DFT results

Crystal & Space group & Theory & Reflectance (450 nm) [%] & Reflectance (550 nm) [%] & Reflectance (633 nm) [%] & Reflectance (650 nm) [%] \\
\hline
TiNiRhGa & F-43m & DFT (r2SCAN) & 47 & 47 & 50 & 51 \\
Ag4Au8Si & Pmm2 & DFT (r2SCAN) & 53 & 81 & 84 & 84 \\
Heusler Ru2MnSn & - & DFT (r2SCAN) & 50 & 49 & 52 & 52 \\
Mg2Rh5B3 & P4/mbm & DFT (r2SCAN) & 43 & 46 & 46 & 46 \\
Ba2RhIrIn4 & Amm2 & DFT (r2SCAN) & 44 & 49 & 54 & 56 \\
LaNiRuB2 & I-4m2 & DFT (r2SCAN) & 45 & 51 & 50 & 49 \\
CoIr & I41/amd & DFT (r2SCAN) & 72 & 66 & 64 & 64 \\
Ba3Ga3Si2 & Cmcm & DFT (r2SCAN) & 44 & 42 & 43 & 43 \\
Y4AlN3 & P63/mmc & DFT (r2SCAN) & 27 & 28 & 33 & 34 \\
TiTaSe4 & P2/m & r2SCAN+rVV10 & 22 & 33 & 44 & 45 \\
MnTeS & P3m1 & r2SCAN+rVV10 & 43 & 48 & 46 & 45 \\
Pt2NiIn & P4/mmm & DFT (r2SCAN) & 62 & 64 & 65 & 66 \\
MgNbPtCu & F-43m & DFT (r2SCAN) & 49 & 56 & 62 & 62 \\
YSc5Mg6 & Immm & DFT (r2SCAN) & 53 & 58 & 57 & 57 \\
Cu3GaTe4 & R3m & r2SCAN+rVV10 & 23 & 16 & 24 & 27 \\
ThPt3Si & I4mm & DFT (r2SCAN) & 46 & 45 & 41 & 46 \\